We ran PBE+D3(BJ) on a sheet of CrI3 (P3112) (1 layer) and found that its VBM depth below vacuum is 5.67 eV. In the lab, the (111) surface of Ni (Fm-3m) shows a work function of 5.35 eV (fcc, single crystal, (111) face, photoemission). We ran r2SCAN meta-GGA on the (111) surface of Ni (Fm-3m) (8.1 Å film) and found that its WF is 4.90 eV. When a neutral nitrogen monovacancy (next to 1 Si) in trigonal ZnSiN<sub>2</sub> (zinc silicon nitride) (P3m1, trigonal) (36 atoms per supercell, pure elements as reference) is calculated with PBE+D3(BJ) (remark: doubtful: it includes the strain energy of another functional's geometry), the E<sub>f</sub> is 2.20 eV. When gallium incorporated on the tin sublattice in orthorhombic HfSnS<sub>4</sub> (Imma, orthorhombic) (1 in every 4 substituted) is calculated with r2SCAN meta-GGA (remark: doubtful: it includes the strain energy of another functional's geometry), the substitution energy is 0.74 eV. When Lu2VAsO8 (I-4m2) is calculated with PET-OMat-S (machine-learned potential), the arithmetic mean of the Voigt and Reuss shear moduli is 57.70 GPa, the VRH-averaged elastic modulus E is 151.7 GPa, the ω<sub>max</sub>(Γ) of the simulation cell is 878.4 cm-1, the mixing energy relative to LuAsO<sub>4</sub> and LuVO<sub>4</sub> in the I41/amd structure is -0.436 meV per atom, the ν<sub>H</sub> is 0.315 and the speed of sound (longitudinal, polycrystalline) is 5.753 km/s. We ran DFT (PBEsol) on Bi2Al4O9 (Pbam) and found that its formation enthalpy is -2.54 eV atom⁻¹. When a (010) film of Ca<sub>2</sub>AgSi (thickness t ≈ 8 Å (ordered-cell indices), Cd substitution at the outermost Ag sites) is calculated with DFT-LDA, the WF is 3.02 eV. When hexagonal close-packed palladium is calculated with TPSS (remark: doubtful), the average DOS within approximately ±0.4 eV of the Fermi level is 1.673 states/eV per atom. We ran DFT (PBEsol) on nickel incorporated on the silicon sublattice (next to 2 Si and 4 Ti) in monoclinic Ti<sub>3</sub>WSi<sub>8</sub> (C2, monoclinic) (1 in every 24 substituted) and found that its average DOS within approximately ±0.4 eV of the Fermi level is 0.347 states/eV per atom. We ran PET-OMat-S (machine-learned potential) on orthorhombic Cs<sub>2</sub>Rb (Fmmm, orthorhombic) and found that its formation enthalpy is -0.01 eV atom⁻¹. When the (11-20) surface of HfTaC2 (R-3m) (4.8 Å film) is calculated with DFT (PBE), the nearest-neighbor distance averaged over all atoms is 2.192 angstrom, the slab thickness d between the centres of the outermost atoms is 3.209 angstrom and the minimum interatomic distance is 2.157 angstrom. We ran PET-OMat-S (machine-learned potential) on monoclinic W<sub>5</sub>Mo<sub>2</sub> (C2/m, monoclinic) and found that its bulk modulus K is 281 GPa. When CaSO4 (F-43m) is calculated with PBE0@PBE, the computed band-gap energy is 7.44 eV. When the (11-20) face of trigonal ordered In<sub>0.25</sub>Ga<sub>0.5</sub>Sc<sub>0.25</sub>N (P3m1, trigonal) (6.7 Å thick film) is calculated with DFT-LDA, the CBM depth below vacuum is 3.66 eV. When a neutral titanium monovacancy in orthorhombic TaTiSi<sub>2</sub> (Cmmm, orthorhombic) (32 atoms per supercell, pure elements as reference) is calculated with DFT (PBE), the E<sub>f</sub> is 2.26 eV. When a sheet of r-boron nitride (layer count 4) is calculated with HSE06 hybrid DFT (remark: doubtful), the VBM depth below vacuum is 6.28 eV.